## Fe3Pd2 (I4/mmm, no. 139)
PBE results
average volume per atom: 13.4 A^3/atom